Simulation summary

Formula, Space group, Method, Remark, Formation energy from the elements [eV/atom]
Ca3Cu7MgZn, R-3m, r2SCAN meta-GGA, -, -0.10
BaCaPb4, Pnma, GGA-PBEsol, -, -0.42
TaW4S8Se2, Cm, optB88-vdW, doubtful: it includes the strain energy of another functional's geometry, -0.98
Ba3In2BiSb3, Cm, r2SCAN meta-GGA, -, -0.90